compound	symmetry	case	theory	pair separation r(Ir–C) for the most stable structure identified [angstrom]
Cu (copper)	Fm-3m, no. 225	Ir-C pair (Ir on Cu's site and interstitial C), 108-atom host supercell	r2SCAN	1.89